Crystal & System & Method & Remark & Energy relative to AcBbA BaAcB stacking [meV per unit cell] & Spacing of the atomic planes bounding the van der Waals gap [Å] & Wavenumber of the rigid-layer shear mode [cm⁻¹] & Rigid-layer LBM frequency [cm⁻¹] \\
\hline
bilayer of α-In2Se3-type Al2Se3 (fourfold side down) on α-In2Se3-type Al2Se3 (fourfold side up) in AcBbA CbBaC stacking & stacking sequence read from the bottom up, capital letters denote anions & r²SCAN+rVV10 & not checked against measurements & -0.69 & 3.360 & 13.0 & 24.8 \\